Calculated properties

Compound  Space group  Case  Functional  Result
InAlB2P4  Pmm2  neutral In-on-Al antisite, 32-atom cell  r2SCAN  mean radial shift ⟨Δr⟩ of the defect's first neighbours (negative if inward) 0.123 Å; maximum change in position of a host atom 0.125 Å
Nb4AlC2As  P-6m2  neutral Al interstitial, 32-atom cell, from the pure elements  PBEsol  formation enthalpy 1.12 eV
NbSnS2Se2  P-3m1  -  PBEsol+DMFT  largest persistent d-electron local moment in the paramagnet 0.202 μ_B; largest instantaneous d-shell moment m_inst 1.710 μ_B
MoNi2Cu  P4/mmm  Co substituting for Ni, 1 in 16  LDA  density of electronic states g(E) within roughly 0.4 eV on either side of the Fermi level 0.827 states/eV per atom
CoNi3  R-3m  -  r2SCAN  density of electronic states g(E) within roughly 0.2 eV on either side of the Fermi level 1.066 states/eV per atom; ⟨vF⟩ 3.451 10⁵ m/s; spin polarization near the Fermi level -73.85 %; G_VRH 106.8 GPa; aggregate Young's modulus Y (VRH) 275.8 GPa; second-order elastic constant C11 405.7 GPa
ScTiIrCo  F-43m  -  PBEsol+DMFT  largest persistent d-electron local moment in the paramagnet 0.626 μ_B; largest instantaneous d-shell moment m_inst 1.593 μ_B
CdI2-type SiS2  P-3m1  sheet, 2 layers  HSE06+BSE  lowest direct exciton binding energy 0.618 eV; optical gap (lowest bright exciton) 2.524 eV
CdHg2Mg2S4Se  Imm2  -  r2SCAN-L  density of electronic states g(E) within roughly 0.4 eV on either side of the Fermi level 0.208 states/eV per atom
LaLuCu2O2Se2  P4mm  P substituting for Se (P_Se) (site 2 of 2), 1 in 8  r2SCAN+D3(BJ)  ΔE_sub 0.99 eV
KSnH  Ama2  (100) face, 7.0 Å film  PBEsol  surface energy σ 0.32 J m-2
Mn3Fe2Ge3  Fmmm  -  optB86b-vdW+SOC  density of electronic states g(E) within roughly 0.4 eV on either side of the Fermi level 0.869 states/eV per atom; maximum site-projected spin moment 2.261 μ_B; maximum absolute local orbital moment 0.018 μ_B
BSe (boron monoselenide)  P-3m1  freestanding sheet, 2 layers  r2SCAN+D3(BJ)  average electron effective mass 0.35 m_e